Computed values

Q: What does GGA-PBEsol give for the tetragonal ScHfIr2(100) surface in I4/mmm (d_slab = 8.8 Å)?
A: The surface formation energy is 1.98 J/m².

Q: What does SevenNet-0 (machine-learned potential) give for the hexagonal Mn4AlSnC2(11-20) surface in P-6m2 (d_slab = 5.9 Å) (remark: not the ground state)?
A: The surface formation energy is 1.60 J/m².

Task: estimate the r²SCAN result for the tetragonal YCo4Sn6(001) surface in I-42m (d_slab = 13.9 Å).
Answer: surface formation energy 1.00 J/m²

Q: What does HSE give for the (101) surface of BaCo2N2 in I4/mcm (7.5 Å film) (remark: doubtful: it includes the strain energy of another functional's geometry)?
A: The surface formation energy is 0.91 J/m².

Task: estimate the HSEsol result for the tetragonal Ir8Cu(110) surface in I4/mmm (d_slab = 11.4 Å) (remark: doubtful: it includes the strain energy of another functional's geometry).
Answer: surface formation energy 3.52 J/m²

Task: estimate the GGA-PBEsol result for the (10-10) surface of CsVI3 in P63/mmc (20.7 Å film) (remark: not the ground state).
Answer: surface formation energy 0.08 J/m²

Task: estimate the HISS result for the (11-20) surface of Sr2P in R-3m (8.9 Å film) (remark: doubtful: it includes the strain energy of another functional's geometry).
Answer: surface formation energy 0.60 J/m²

Task: estimate the HSE result for the (10-10) surface of La3RuIn in P63/mmc (19.5 Å film) (remark: doubtful: it includes the strain energy of another functional's geometry).
Answer: surface formation energy 0.61 J/m²

Task: estimate the PBEsol+D3(BJ) result for the rhombohedral Bi2Sb2Te3(11-20) surface in R-3m (d_slab = 10.9 Å) (remark: doubtful: it includes the strain energy of another functional's geometry).
Answer: surface formation energy 0.76 J/m²

Q: What does GGA-PBEsol give for the tetragonal RuRh4Pt4(100) surface in I4/mmm (d_slab = 8.2 Å)?
A: The surface formation energy is 2.61 J/m².

Task: estimate the r²SCAN result for the cubic radium telluride(110) surface in Fm-3m (d_slab = 12.6 Å).
Answer: surface formation energy 0.54 J/m²

Q: What does GGA-PBEsol give for the (010) surface of BaSn2Te3 in C2/c (9.9 Å film)?
A: The surface formation energy is 0.25 J/m².

Task: estimate the SevenNet-0 (machine-learned potential) result for the trigonal TiNb2Ru3(10-10) surface in P-3m1 (d_slab = 7.6 Å).
Answer: surface formation energy 1.74 J/m²

Task: estimate the HSE result for the cubic LaAgInGa(110) surface in F-43m (d_slab = 7.5 Å) (remark: doubtful: it includes the strain energy of another functional's geometry).
Answer: surface formation energy 0.75 J/m²

Q: What does r²SCAN give for the tetragonal ScNi4As2(001) surface in P4_2/mnm (d_slab = 9.3 Å)?
A: The surface formation energy is 1.72 J/m².

Task: estimate the r2SCAN+SOC result for the (001) surface of Zr4TaN4 in I4/m (6.9 Å film).
Answer: surface formation energy 1.71 J/m²